Calculated properties

Calculations on Ba3CaLa2Te6 (C2/m) with r2SCAN+rVV10 yield a Ba 5p orbital occupancy per atom of 6.0, a normalized first moment of the occupied Ba 5p projected density of states about EF of -14.66 eV, a La 5d orbital occupancy per atom of 2.1, a La 4f orbital occupancy per atom of 0.2, a normalized first moment of the occupied La 4f projected density of states about EF of -2.70 eV and a Te 5s orbital occupancy per atom of 1.8.
Calculations on monoclinic Ba3Ga2Bi4 (No. 15) with r2SCAN+rVV10 yield a Ba 5p orbital occupancy per atom of 6.0, an occupied Ba 5p band center relative to the valence band maximum of -14.28 eV, a Ga 4s orbital occupancy per atom of 1.2, an occupied Ga 4s band center relative to the valence band maximum of -6.54 eV, a Ga 4p orbital occupancy per atom of 2.0 and a Bi 6s orbital occupancy per atom of 1.7.
Calculations on tetragonal SrTiPt (No. 129) with r2SCAN yield an average interband ε₂ between 800 and 2500 nm of 13.
Calculations on Tl3IBr2 (P-3m1) with r2SCAN + spin-orbit coupling yield a spin splitting of the valence band of 0.00 meV, a valence-band spin-splitting coefficient α of 0.00 eV Å, a spin splitting ΔCB of 0.00 meV and a spin-splitting strength α in the conduction band of 0.00 eV Å.
With r2SCAN+rVV10, we obtain for trigonal Ni2IrTe6 (No. 162) a mean atomic volume of 23.4 Å³/atom.
Calculations on orthorhombic TaRh5 (No. 65) with r2SCAN yield a bulk modulus of 277 GPa.
Calculations on monoclinic Y4AgSe2S (No. 10) with r2SCAN yield a product of resistivity and electron mean free path along the least favourable axis of 25.7 ×10⁻¹⁶ Ω m².
With r2SCAN+rVV10, we obtain for monoclinic YbBi2O4 (No. 11) an E_form of -1.94 eV/atom.
With r2SCAN, we obtain for orthorhombic Zr3GaP (No. 63) an E_form of -0.93 eV/atom.
With r2SCAN, we obtain for tetragonal La2MgIr4Sn3 (No. 115) a La 5d orbital occupancy per atom of 2.0, a normalized first moment of the occupied La 5d projected density of states about EF of -2.67 eV, a La 4f orbital occupancy per atom of 0.2, a normalized first moment of the occupied La 4f projected density of states about EF of -1.84 eV, an Ir 5d orbital occupancy per atom of 8.2 and a normalized first moment of the occupied Ir 5d projected density of states about EF of -2.53 eV.
Calculations on tetragonal TaNiAu2 (No. 99) with r2SCAN yield a L* value of 82, a CIELAB red-green coordinate a* of 2, a yellowness (b*) of 15 and a C*ab of 16.
Calculations on orthorhombic AgCrSnS4 (No. 74) with r2SCAN yield a Sn 5p orbital occupancy per atom of 1.9, a S 3p orbital occupancy per atom of 4.7 and an occupied S 3p band center relative to the valence band maximum of -2.94 eV.